DFT results

We ran ωB97M-V/SMD//B3LYP-D4 with no outer waters on the aqueous [Au(NH3)(H2O)]⁺ ion (linear coordination, spin singlet) and found that its HOMO eigenvalue is -10.090 eV, its lowest unoccupied molecular orbital (LUMO) energy (state may be diffuse) is 0.643 eV, its gas-to-solution transfer energy (continuum solvent model) is -280.1 kJ/mol and its dipole moment about the center of mass is 2.23 D.
When the gas-phase dissociative ionization e⁻ + SiF2(NH2) → SiF2 + NH2⁺ + 2 e⁻ is calculated with CCSD(T)//ωB97X-D3(BJ) (remark: not checked against measurements), the thermochemical threshold at 0 K is 13.65 eV.
We ran LAK on r²SCAN geometries on an O atom (bonded to 1 In and 3 Zn; 3.68 Å from the defect) at an O vacancy holding one H (charge -1; as H on metal; the missing O was bonded to 1 In, 1 Ga and 2 Zn; nearest metals Ga at 1.9 Å, Zn at 2.0 Å, Zn at 2.3 Å, In at 2.9 Å and Zn at 3.5 Å) in amorphous oxide with a metal composition of In:Ga:Zn = 1:3:6 (remark: such values missed their lab check; a learned potential made the glass; it may ionize in a larger cell; metals trap two of the electrons, and in HSE06 such forms are almost never as stable as charge +1) and found that its ¹⁷O NMR quadrupolar coupling parameter C_Q is -2.43 MHz.
When a Ga atom (bonded to 4 O; 3.51 Å from the defect) at interstitial H (charge -1; as H on metal; nearest metals In at 1.8 Å, In at 2.3 Å, Ga at 3.2 Å, Zn at 3.5 Å and Ga at 3.5 Å) in amorphous InGaZnO4 of low density (5.53 g/cm³) is calculated with HSE06 on r²SCAN geometries (remark: such values missed their lab check; a learned potential made the glass; usually not the lowest form at this charge), the ⁷¹Ga NMR quadrupolar coupling parameter C_Q is 15.1 MHz.
When one CO molecule in a-SiCN:H with 39 at.% H (modeled as Si36N22C28H54) (saddle point at one cell's bottleneck, ring of 13 Si + 10 C + 3 N, center 1.81 Å from the closest atom of the pristine glass, closest contact d(O–H) = 2.27 Å) is calculated with r²SCAN+rVV10 (remark: the glass is a bond-switching model; for the intact gas, which may also react with the glass), the molecular Bader charge is -0.03 e, the molecular bond distance d_mol is 1.138 Å, the max. glass-atom displacement is 0.94 Å and the host strain energy is 0.26 eV.
When gaseous SnF2Cl2 (name: dichlorodifluorotin) is calculated with ωB97M-V//ωB97X-D3(BJ), the Cl(3p) character of the hole left by vertical ionisation is 99 % and the root-mean-square (RMS) radius of the orbital from which the electron is removed in vertical ionization is 2.2 Å.
We ran CCSD(T)//PBE0-D3(BJ) on the gas-phase reaction AsH2(NCO) → AsH + HNCO (remark: not checked against measurements) and found that its ΔrH(298 K) is 131.3 kJ/mol.
When Ba-substituted polar orthorhombic HfO2 with Ba on 3.12% of cation sites and 1.56% of the O sites vacant to compensate it ((001) film, +2% biaxial strain, one Hf31BaO63 SQS, lowest-barrier unconstrained switching path found, 32 f.u.) is calculated with PBEsol (remark: not checked against measurements; the path passes a structure below both polar states; its saddle is one of uniform reversal), the polarization reversal barrier is 19.7 meV per formula unit.